Computed values

zinc-blende SiGe, B substitutional on Si paired with F at an interstitial site, an ordered alloy, charge -1, spin 1/2, about C3v symmetry, nucleus: Si with 4 Ge at 2.40 to 2.41 Å, 5.97 Å from the atom with the most spin, mean of 6 alike
functional: HSE06
remark: this charge is never the stable one; probably depends on the cell's size
spin density integrated over the atom's Voronoi cell: 0.008 electrons
l = 0 projected spin population in the atom's PAW sphere: 0.001 electrons
Np↑ − Np↓ in the atom's PAW sphere: 0.001 electrons

hexagonal lanthanum sesquioxide, F substitutional on O paired with a Hf substitutional on La, charge -1, spin 1/2, on the O site with 6 La at a mean 2.73 Å, about C1 symmetry, nucleus: La with 7 O at 2.32 to 2.79 Å, 6.68 Å from the atom with the most spin
functional: HSE06
remark: the cell is far too small for this state; the isotropic part lacks core polarization
¹³⁹La Fermi contact hyperfine coupling: 21.2 MHz
b(¹³⁹La) (A∥ = a_iso + 2b): -0.32 MHz

tantalum(III) nitride (P-62m, hexagonal), ε form
functional: PBEsol
cell parameter a: 5.182 Å
c: 2.896 Å
lab value: a = 5.191, c = 2.906 Å (ε, hexagonal)

transfer of CH₃ from the Al(Me-amd)(CH₃) adsorbate onto the Cu(111) surface, leaving Al(Me-amd)*, Me-amd: N,N'-dimethylacetamidinate
functional: optB88-vdW//rev-vdW-DF2
remark: the same calculation in rev-vdW-DF2 missed its lab check
Ea from the adsorbed reactant: 0.98 eV

the aqueous cleavage of the Si-Si bond of SiF3-SiH(SiH3)2 (a cluster model of silicon) by HF, 3 further explicit waters, etchant at 1 mol/L, associative path
functional: r2SCAN-D4/SMD//B3LYP-D4
remark: this method missed its lab check; no saddle was found, so a constrained structure stands in for it
ΔG of TS3 vs. separated reactants (Si-O bond forming, 2 H transfers, 25 °C): 73.2 kJ mol⁻¹

vacant oxygen site near the boundary between the Al₂O₃ overlayer and gallium-terminated GaAs(001), 0.1 Å into the amorphous Al2O3 from interface 2, the lower cation-terminated (001) face of GaAs against Al2O3, at a site bonded to 1 Al + 2 Ga
functional: HSE06
remark: one site in one model
net spin moment, q = +2: 0.00 μ_B
shortest distance between neighboring atoms across the vacancy, Al-Ga, charge state +2: 3.46 Å

dried amorphous SiO₂ substrate with exposed, strained silicon sites and 1.4 × 10¹⁴ free OH groups per cm², surface Si atom (bonded to 4 O, and to N of the adsorbate; 1.4 Å below the adsorbate-free surface's top heavy atom) beside intact adsorbed SiH(NMe2)3, adsorbed at a surface density of 0.69 × 10¹⁴ per cm²
functional: PBEsol ΔSCF on r2SCAN+rVV10 geometries
remark: its lab check passed, but had no case like this; one small patch, and a learned potential made the glass; the surface is metastable, as it has a lower form; at best metastable, as a reacted form is lower
EB(Si 2p3/2) (adsorbate-free surface E_vac = 0, calibrated to one experimental line): 108.85 eV
Si 2p3/2 binding energy shift relative to the substrate peak: 0.28 eV

hydroxylated m-HfO₂(-111) with 2.3 terminal and 2.3 bridging OH groups per nm², band of the bend of OH bonded to Hf (one mode per cell) at the reacting site before the step O-H* + Ru(EtCp)(dmpd) → O-Ru(EtCp)* + Hdmpd (dmpd = 2,4-dimethylpentadienyl), cell covering 1.3 square nanometres
functional: rev-vdW-DF2
remark: such values missed their lab check in r2SCAN+rVV10
band position (harmonic approximation): 680 1/cm

Sc at the coincidence interface of Mo(110) with N-terminated TiN(111), substituting on the most compressed Mo site, one solute atom per 0.98 nm², matched at 14:13 surface cells, rotated by 0.8°, TiN strained by 0.2% and -2.7%
functional: r2SCAN
remark: not checked against measurements; an idealized interface, with no sites tried inside the TiN
E_seg relative to a substitutional site in bulk Mo (negative if bound): -1.73 eV

SrZrO₃ (perovskite, 8 f.u. cell, 1 Ge in place of Zr), monodomain P-1 crystal, stress-free lattice, a ≤ b ≤ c in the pseudocubic frame, fixed-strain values at 0 K
functional: LDA
remark: the same calculation in r2SCAN+rVV10 missed its lab check
smallest eigenvalue of the static dielectric tensor: 30.2
intermediate principal value of the static permittivity tensor: 30.4
highest principal value of the static permittivity tensor: 45.9

bilayer of GaSe-type Ga2SSe (S-Ga-Ga-Se from the bottom) on GaS in AbbA BaaB stacking, site order bottom to top, uppercase = anion, coherently strained layers
functional: r2SCAN+rVV10
remark: not checked against measurements
perpendicular distance between facing atomic planes of neighbouring layers: 3.200 Å
potential step (top vacuum minus bottom vacuum): 214.1 mV
interlayer shear mode (SM) frequency for rigid layers: 15.2 1/cm
out-of-plane rigid-layer mode frequency: 29.4 1/cm
Δne transferred from the lower to the upper layer: -0.01 ×10¹² cm⁻²

monoclinic zirconium(IV) oxide, C at an interstitial site, total magnetic moment 0 μB for q = 0 and 1 μB for q = -1, metastable configuration at q = 0
functional: r2SCAN
remark: one charge is never the lowest (negative U); such values missed their lab check
E_rel (q = 0, from the q = -1 geometry): 1.38 eV
S (q = 0, from the q = -1 geometry): 37
ħΩ (charge 0, 0/-1 configuration coordinate): 32 meV
E_rel (q = -1, from the q = 0 geometry): 1.29 eV
S (q = -1, from the q = 0 geometry): 30
ħΩ (charge -1, 0/-1 configuration coordinate): 38 meV

the gas-phase dissociative ionization e⁻ + Pd(NH2)(acac) → Pd(NH2) + acac⁺ (rearranged) + 2 e⁻, acac: acetylacetonato
functional: ωB97M-V//ωB97X-D3(BJ)
remark: not checked against measurements
0 K thermochemical threshold energy: 11.04 eV

2H-aluminium nitride, Sc substitutional on Al paired with H at an interstitial site, total magnetic moment 0 μB for q = +1 and 1 μB for q = 0, metastable configuration at q = +1
functional: HSE06 + one-dimensional multiphonon theory
remark: one charge is never the lowest (negative U); the carrier moves to other atoms on the way, and a lower barrier may exist; one vibration describes it poorly; other routes probably dominate; such values missed their lab check badly, and real capture can be far faster
direct multiphonon-emission cross section for conduction-band electron capture at 300 K, q = +1: 1.3e-17 cm²
direct multiphonon-emission cross section for conduction-band electron capture at 150 K, q = +1: 2.5e-17 cm²
direct multiphonon-emission cross section for conduction-band electron capture at 450 K, q = +1: 8.5e-18 cm²
nonradiative electron capture coefficient at 300 K, direct multiphonon emission, for a center initially in charge state +1: 2.7e-10 cm³/s
activation energy of the electron capture cross-section near 300 K, charge state +1: -0.03 eV

non-crystalline In–Ga–Zn oxide with [In]:[Ga]:[Zn] = 10:1:1, O atom (bonded to 2 In and 1 Ga; 2.69 Å from the defect) at an O vacancy holding two H (charge 0; as two H on metals; the missing O was bonded to 3 In and 1 Ga; nearest metals Ga at 1.8 Å, In at 2.3 Å, In at 2.4 Å, In at 2.5 Å and In at 3.6 Å)
functional: LAK on r2SCAN geometries
remark: such values missed their lab check; a learned potential made the glass; includes a lasting rearrangement of the glass
¹⁷O QCC (C_Q): 3.44 MHz

amorphous TiSi2O6, one Kr atom, at one cell's bottleneck, in a ring of 1 Ti, 7 Si and 8 O atoms, centred 1.77 Å from the nearest atom of the undisturbed glass, closest contact Kr to O 2.76 Å
functional: rev-vdW-DF2 on r2SCAN+rVV10 geometries
remark: not checked against measurements; a learned potential made the glass
Ea for permeation (highest transition state on the easiest route through the glass vs. the free gas): 1.95 eV
energy barrier for diffusion along the easiest path through the glass (highest point minus lowest-energy site): 2.26 eV

near-interface Ga dangling bond backed by three N, SiO₂ on the polar faces of Al₀.₂₅Ga₀.₇₅N, 0.6 Å into the Al0.25Ga0.75N from interface 1, the metal face, (0001), of Al0.25Ga0.75N against SiO2, total charge 0, reaction: Ga-H + H′2 → Ga-H′ + HH′
functional: r2SCAN
remark: one path at one site in one model; not checked against measurements
initial-state energy EIS referenced to the isolated neutral passivated dangling bond and H₂(g): 0.01 eV
product-state energy referenced to the isolated neutral passivated defect and gaseous H₂: 0.01 eV

amorphous SiO2 with one OH group to six Si (modelled as Si36O75H6), reaction Si-OH + CH3OH → Si-OCH3 + H2O of one molecule with one Si-OH bond, mean over 3 typical bonds
functional: rev-vdW-DF2 on r2SCAN+rVV10 geometries
remark: barely checked against measurements; the glass is a bond-switching model; probably about 0.2 eV too low, to judge by coupled cluster on molecules; at some sites a higher saddle may lie on the way
reaction barrier measured from the free molecule and the empty glass: 1.05 eV

hexagonal gallium mononitride, Fe substitutional on Ga paired with a Sn substitutional on Ga, charge +1, spin 5/2, about Cs symmetry, nucleus: Ga with 4 N at 1.92 to 1.97 Å, 3.23 Å from the atom with the most spin, mean of 2 alike
functional: DD-PBE0 on HSE06 geometries
remark: the sign means little, as η is near 1
e²qQ/h for ⁶⁹Ga: 9.92 MHz

GaAs (110) surface, bare before adsorption, with 8.9 × 10¹⁴ F atoms/cm² adsorbed, simulation cell with a 1.35 nm² cross-section parallel to the surface
functional: r2SCAN+rVV10
remark: a rebuilt layer, which a real surface needn't reach; from a provisional projection
ICOHP_avg,before of retained Ga–As back bonds for surface Ga that ends up bonded to 1 added F: -5.08 eV
final-state average ICOHP of the unbroken back bonds to As of surface Ga atoms having 1 added F neighbours: -5.20 eV

thermal ALD of HfSi on HfSi(210) with Si termination (lattice axes b < c < a), HfF₄ then SiCl₄ then H₂, doses: 10 Pa for 2 s then 100 Pa for 10 s then 100 Pa for 10 s, with 5 s purges
functional: a mean-field microkinetic model on r2SCAN+rVV10//rev-vdW-DF2 (worse than guessing on published processes)
remark: this model missed its lab check; some by-products' volatility is assumed; no growth of HfSi; that may be false, as this functional puts deposition too far uphill
net Hf growth per cycle at 200 °C: 0.00 atoms/nm²
net Si growth per cycle at 200 °C: 0.00 atoms/nm²
net Hf growth per cycle at 300 °C: 0.00 atoms/nm²
net Si growth per cycle at 300 °C: 0.00 atoms/nm²

a-Al₃O₃N, reaction Al-O + H2 → Al-H + H-O of one molecule with one Al-O bond, for one typical Al–O bond of length 1.79 Å, Al bound to 2 O and 2 N, departing O bound to 3 Al, Al–O–Al angles of 119° and 139° to this bond
functional: transition-state theory on r2SCAN+rVV10
remark: not checked against measurements; a learned potential made the glass; other bonds change too; the search is unsure in glasses with a metal; includes the molecule's move from another atom, where it may react more easily; rough, as the saddle's unstable mode wasn't resolved; the attacked bond doesn't fully break; no tunnelling or back reaction
log10(k/s⁻¹) at 400 °C, with the molecule already next to the bond: 0.9
log10(k/s⁻¹) at 900 °C, with the molecule already next to the bond: 6.0

the reaction SiCl2F2* → SiCl2F* + F* on Si-terminated ZrSi2(021) (axes c < a < b)
functional: RPBE//rev-vdW-DF2
remark: DFT didn't follow the whole path; the reactant is unbound in this method, so this means little
Ea from the adsorbed reactant: 0.92 eV

Ti(OiPr)4 adsorbed on hydroxylated rutile SnO2(110), with 4.7 terminal OH and 4.7 bridging OH per nm², coverage 0.58 per nm², reacted: TiC12H29O4 (with H from the surface, on O)
functional: r2SCAN+rVV10
remark: not checked against measurements; depends on the slab's thickness; other products may be lower
adsorption energy with surface reaction, referenced to the gas-phase molecule (exothermic negative): -1.78 eV

bond scission of adsorbed CCHCH₂CHCCH₂CH₂CO that gives CCHCH₂CHCCHCH₂CO* and H* on platinum (111)
functional: RPBE//rev-vdW-DF2
remark: not checked against measurements
energy change of the surface reaction, each species adsorbed on its own: 0.16 eV

pre-reaction complex of the gas-phase protolysis Ni(NH₂)Cl + NH₃ → Ni(NH₂)₂ + HCl, in the S = 1 spin state
functional: ωB97X-D3(BJ)
ΔS(298 K, 1 bar) relative to separated reactants: -125.2 J/(mol K)
Hirshfeld fragment charge (first reactant): -0.26 e
total spin population on the atoms of the first reactant: 1.94

bixbyite diindium trioxide (Ia-3, cubic), N substitutional on O paired with a Ti substitutional on In, C1 geometry, q = 0
functional: RPBE at r2SCAN's lattice
remark: the structure may be metastable in r2SCAN
nitrogen–titanium bond distance in the defect center: 1.855 Å

Aurivillius-phase SrBi2Ta2O9 (Cmc21), interstitial Cr
functional: r2SCAN with HSE06 band edges
remark: a lower state may be missing; a further charge may be stable
maximum stable charge state: 6 e
lowest stable charge state q: 0.00 e

Zn interface diffusion at the Rh(111) ∥ α-quartz SiO₂(0001) CSL interface (O-terminated), lattices matched 13:4 by surface cells, in-plane rotation 13.9°, SiO₂ lattice strained to fit by -1.5% and -1.5%
functional: RPBE
remark: the same calculation in r2SCAN missed its lab check; an idealized interface
energy penalty for substitutional occupancy by Zn relative to its most stable state there: 0.00 eV
relative stability of the Zn_Rh–V_Rh pair (energy above the most stable Zn state there): 0.28 eV
interstitial or interstitialcy Zn defect energy, with the most stable Zn state there as zero: 0.59 eV

In-Zn-O in the amorphous phase (In:Zn at. ratio 1:3), Zn atom (bonded to 4 O; 2.72 Å from the defect) at interstitial H (charge -1; as a hydroxyl; nearest metals In at 2.5 Å, Zn at 2.5 Å, Zn at 2.6 Å, Zn at 2.6 Å and Zn at 2.7 Å)
functional: LAK on r2SCAN geometries
remark: such values missed their lab check; a learned potential made the glass; it may ionize in a larger cell; metals trap two of the electrons, and in HSE06 such forms are almost never as stable as charge +1; includes a lasting rearrangement of the glass
nuclear quadrupole coupling constant C_Q of ⁶⁷Zn: 20.4 MHz

volume diffusion of Sn in fcc Rh
functional: PBEsol
remark: the same calculation in r2SCAN missed its lab check
activation energy for diffusion (including any defect formation energy): 3.75 eV

clean β-Ga₂O₃ (010) surface, ordered monolayer of the amine C18H39N (R-NH2 → RNH2*, R = octadecyl), molecules packed at 2.91 per nm², 2 to a cell
functional: r2SCAN+rVV10 on rev-vdW-DF2 geometries
remark: this kind of calculation missed its lab check; such changes were mostly too negative; includes a rearrangement of the surface
vacuum level shift ΔE_vac on coating, excluding band bending: -1.75 eV